Cu3CoNi2P3 in Amm2
functional: PET-OMat-S (machine-learned potential)
E$_f$: -0.27 eV atom⁻¹

GePSbZn$_2$ in No. 99
functional: PET-OMat-S (machine-learned potential)
E$_f$: 0.18 eV atom⁻¹

AsCd$_2$Cl in No. 156
functional: PET-OMat-S (machine-learned potential)
E$_f$: -0.46 eV atom⁻¹

Al$_7$Co$_2$Ni$_5$ in No. 10
functional: LDA
E$_f$: -0.70 eV atom⁻¹

Ga3Al2As4Bi in R3m
functional: r2SCAN+D4
E$_f$: -0.37 eV atom⁻¹

IrLa$_2$Pb$_4$Pd$_3$ in No. 99
functional: AM05
remark: doubtful: it includes the strain energy of another functional's geometry
E$_f$: -0.40 eV atom⁻¹

Al$_4$NP$_3$ in No. 215
functional: r2SCAN
E$_f$: -0.79 eV atom⁻¹

rock-salt CdTe in Fm-3m
functional: MACE-MPA-0 (machine-learned potential)
E$_f$: -0.31 eV atom⁻¹
experiment: CdTe (F-43m): formation enthalpy = -92.5 kJ/mol (single crystal, 298 K)

CaIrO3-type gallium sesquioxide in No. 63
functional: PBE
remark: doubtful: it includes the strain energy of another functional's geometry
E$_f$: -1.54 eV atom⁻¹
experiment: Ga2O3 (monoclinic, C2/m): formation enthalpy = -1089.1 kJ/mol (298 K)

ordered Ta$_{0.5}$Nb$_{0.5}$Co$_2$ in No. 166
functional: PBEsol
E$_f$: -0.23 eV atom⁻¹

O$_4$TiV in No. 30
functional: r2SCAN
E$_f$: -2.98 eV atom⁻¹

TiTaNbNi9 in P4mm
functional: PBE
E$_f$: -0.27 eV atom⁻¹

ordered Sb$_{1.5}$P$_{2.5}$Ga in No. 160
functional: PBEsol
E$_f$: 0.07 eV atom⁻¹

BiCd$_2$ in No. 194
functional: PBE
E$_f$: 0.11 eV atom⁻¹

Ge$_2$Si$_2$WZr in No. 5
functional: r2SCAN
E$_f$: -0.21 eV atom⁻¹

cadmium metagermanate ilmenite
functional: r2SCAN
E$_f$: -1.66 eV atom⁻¹

ordered Si$_{0.5}$Ge$_{2.5}$N$_4$ in No. 166
functional: SevenNet-l3i5 (machine-learned potential)
E$_f$: -0.14 eV atom⁻¹

Ge$_2$Si$_2$Ti$_3$Zr in No. 6
functional: LAK
remark: doubtful: it includes the strain energy of another functional's geometry
E$_f$: -0.64 eV atom⁻¹

CrGeO$_6$Sr$_2$ in No. 164
functional: PBEsol
E$_f$: -2.26 eV atom⁻¹

ZnSiN$_2$ (zinc silicon nitride) in No. 187
functional: PBE+D3(BJ)
E$_f$: 0.34 eV atom⁻¹

Ru2SnSi in P21
functional: PBE
remark: doubtful: it includes the strain energy of another functional's geometry
E$_f$: -0.10 eV atom⁻¹

Be$_2$CoHf in No. 225
functional: PBEsol
E$_f$: -0.17 eV atom⁻¹

Sc2InN3 in Immm
functional: PBE
E$_f$: -1.11 eV atom⁻¹

Hf$_2$N$_4$Si in No. 227
functional: MACE-MPA-0 (machine-learned potential)
E$_f$: -1.36 eV atom⁻¹

HfN$_8$Si$_5$ in No. 6
functional: PBEsol
E$_f$: -1.11 eV atom⁻¹

BiIn$_6$Sb in No. 187
functional: PET-MAD-S 1.6 (machine-learned potential)
E$_f$: 0.14 eV atom⁻¹

ordered ZnS$_{0.5}$Se$_{0.5}$ in No. 160
functional: PBEsol
E$_f$: -0.74 eV atom⁻¹

Heusler GeNi$_2$Zn
functional: PET-OMat-S (machine-learned potential)
E$_f$: -0.23 eV atom⁻¹

Mo$_3$Ti$_2$V$_3$ in No. 25
functional: PET-OMat-S (machine-learned potential)
E$_f$: -0.05 eV atom⁻¹

CGe$_4$PbSi$_4$ in No. 44
functional: r2SCAN+rVV10
remark: doubtful: it includes the strain energy of another functional's geometry
E$_f$: 0.31 eV atom⁻¹

CsCuO$_2$ in No. 63
functional: PBEsol
E$_f$: -1.06 eV atom⁻¹

CoNiSi$_2$Ti in No. 119
functional: PW91
remark: doubtful: it includes the strain energy of another functional's geometry
E$_f$: -0.59 eV atom⁻¹